First-principles data

- gaseous InMe(OH), name: hydroxo(methyl)indium: r2SCAN-D4//ωB97X-D3(BJ) (remark: not checked against measurements) vertical ionization energy 7.64 eV, adiabatic ionization energy 6.76 eV, vertical electron affinity 1.16 eV, adiabatic electron affinity 1.54 eV, anion vertical detachment energy 1.85 eV
- gaseous B(SiMe3)Cl2, name: dichloro(trimethylsilyl)borane: ωB97M-V//ωB97X-D3(BJ) (remark: not checked against measurements) vertical ionization energy 9.70 eV, adiabatic ionization energy 8.80 eV, vertical electron affinity 0.12 eV, adiabatic electron affinity 0.54 eV, anion vertical detachment energy 1.07 eV
- gaseous OCH2CF3, name: 2,2,2-trifluoroethoxyl radical: CCSD(T)//ωB97X-D3(BJ) (remark: not checked against measurements) vertical ionization energy 11.69 eV, adiabatic ionization energy (the cation is rearranged) 7.78 eV, vertical electron affinity 2.33 eV, anion vertical detachment energy 2.75 eV
- gaseous RuCl3(OH), name: trichloro(hydroxo)ruthenium: B2GP-PLYP-D3(BJ)//ωB97X-D3(BJ) (remark: not checked against measurements) vertical ionization energy 9.22 eV, adiabatic ionization energy 9.17 eV, vertical electron affinity 2.40 eV, adiabatic electron affinity 3.70 eV, anion vertical detachment energy 4.31 eV
- gaseous HfMeCl3, name: trichloro(methyl)hafnium: CCSD(T)//ωB97X-D3(BJ) (remark: not checked against measurements) vertical ionization energy 10.72 eV, adiabatic ionization energy 9.78 eV, vertical electron affinity 0.06 eV, adiabatic electron affinity 0.78 eV, anion vertical detachment energy 1.84 eV
- gaseous CMe2, name: dimethylcarbon: r2SCAN-D4//ωB97X-D3(BJ) (remark: not checked against measurements; a ground state's spin is unsure) vertical ionization energy 7.96 eV, adiabatic ionization energy 7.17 eV
- gaseous SeH(SMe), name: hydrido(methanethiolato)selenium: PBE0-D3(BJ)//ωB97X-D3(BJ) (remark: not checked against measurements) vertical ionization energy 9.02 eV, adiabatic ionization energy 8.18 eV, adiabatic electron affinity 0.68 eV, anion vertical detachment energy 1.99 eV
- gaseous CCl2Br, name: bromodichloromethyl radical: ωB97M-V//ωB97X-D3(BJ) (remark: not checked against measurements) vertical ionization energy 8.33 eV, vertical electron affinity 0.91 eV, adiabatic electron affinity 2.10 eV, anion vertical detachment energy 3.20 eV
- gaseous SeCl, name: selenium monochloride: ωB97M-V//ωB97X-D3(BJ) (remark: not checked against measurements) vertical ionization energy 9.42 eV, adiabatic ionization energy 9.33 eV, vertical electron affinity 2.25 eV, anion vertical detachment energy 2.49 eV
- gaseous AlMe(iBu), name: isobutyl(methyl)aluminium: PBE0-D3(BJ)//ωB97X-D3(BJ) (remark: not checked against measurements) vertical ionization energy 6.77 eV, vertical electron affinity 0.50 eV, adiabatic electron affinity 0.85 eV, anion vertical detachment energy 1.11 eV
- gaseous Ta(SH), name: (sulfanyl)tantalum: ωB97M-V//ωB97X-D3(BJ) (remark: not checked against measurements; a ground state's spin is unsure) vertical ionization energy 7.28 eV, adiabatic ionization energy 7.26 eV, vertical electron affinity 0.85 eV, adiabatic electron affinity 0.95 eV
- gaseous SiMe(SH), name: methyl(sulfanyl)silicon: CCSD(T)//ωB97X-D3(BJ) (remark: not checked against measurements) vertical ionization energy 8.69 eV, adiabatic ionization energy 8.28 eV, vertical electron affinity 0.32 eV, adiabatic electron affinity 0.56 eV, anion vertical detachment energy 0.66 eV
- gaseous iPr-fmd, name: the neutral radical of the N,N'-diisopropylformamidinato ligand: ωB97M-V//ωB97X-D3(BJ) (remark: not checked against measurements) vertical ionization energy 8.89 eV, adiabatic ionization energy (the cation is rearranged) 5.61 eV, vertical electron affinity 1.81 eV, anion vertical detachment energy 2.08 eV
- gaseous Ni(CO)3(N2), name: tricarbonyl(dinitrogen)nickel: ωB97M-V//ωB97X-D3(BJ) (remark: not checked against measurements; the double hybrid and the other functionals disagree) vertical ionization energy 8.02 eV
- gaseous Fe(OH), name: hydroxoiron: CCSD(T)//ωB97X-D3(BJ) (remark: not checked against measurements; a ground state's spin is unsure) vertical ionization energy 7.76 eV, adiabatic ionization energy 7.65 eV, vertical electron affinity 1.15 eV, adiabatic electron affinity 1.21 eV
- gaseous Se(tBu)Cl, name: (tert-butyl)chloroselenium: CCSD(T)//ωB97X-D3(BJ) (remark: not checked against measurements) vertical ionization energy 8.57 eV, adiabatic ionization energy 8.47 eV, adiabatic electron affinity 1.42 eV, anion vertical detachment energy 2.78 eV
- gaseous IrCp(CO)(py), name: carbonyl(cyclopentadienyl)(pyridine)iridium: PBE0-D3(BJ)//ωB97X-D3(BJ) (remark: not checked against measurements) vertical ionization energy 6.01 eV, adiabatic ionization energy 5.88 eV, vertical electron affinity 0.19 eV, adiabatic electron affinity 0.53 eV, anion vertical detachment energy 0.63 eV
- gaseous YEtCl2, name: dichloro(ethyl)yttrium: B2GP-PLYP-D3(BJ)//ωB97X-D3(BJ) (remark: not checked against measurements) vertical ionization energy 8.92 eV, adiabatic ionization energy 8.01 eV, vertical electron affinity 0.69 eV, adiabatic electron affinity (the anion is rearranged) 1.05 eV, anion vertical detachment energy (the anion is rearranged) 1.36 eV
- gaseous Mo(OH)2, name: dihydroxomolybdenum: B2GP-PLYP-D3(BJ)//ωB97X-D3(BJ) (remark: not checked against measurements) vertical ionization energy 7.87 eV, adiabatic ionization energy 6.96 eV
- gaseous SiHMe(OEt), name: ethoxohydrido(methyl)silicon: r2SCAN-D4//ωB97X-D3(BJ) (remark: not checked against measurements) vertical ionization energy 7.54 eV, adiabatic ionization energy 6.46 eV, vertical electron affinity 0.22 eV, adiabatic electron affinity 0.88 eV, anion vertical detachment energy 1.61 eV
- gaseous NbF5(PH3), name: pentafluoro(phosphine)niobium: ωB97M-V//ωB97X-D3(BJ) (remark: not checked against measurements) vertical ionization energy 11.83 eV, vertical electron affinity 0.86 eV, adiabatic electron affinity 1.73 eV, anion vertical detachment energy 2.40 eV
- gaseous ScCl2I, name: dichloroiodoscandium: CCSD(T)//ωB97X-D3(BJ) (remark: not checked against measurements) vertical ionization energy 10.05 eV, adiabatic ionization energy 9.77 eV, adiabatic electron affinity 1.91 eV
- gaseous ZnCl2(AsH3), name: (arsine)dichlorozinc: CCSD(T)//ωB97X-D3(BJ) (remark: not checked against measurements) vertical ionization energy 10.51 eV, vertical electron affinity 0.25 eV, adiabatic electron affinity 0.86 eV, anion vertical detachment energy 2.26 eV
- gaseous InBr, name: indium monobromide: B2GP-PLYP-D3(BJ)//ωB97X-D3(BJ) (remark: not checked against measurements) vertical ionization energy 9.23 eV, adiabatic ionization energy 9.23 eV, vertical electron affinity 0.37 eV, adiabatic electron affinity 0.50 eV, anion vertical detachment energy 0.55 eV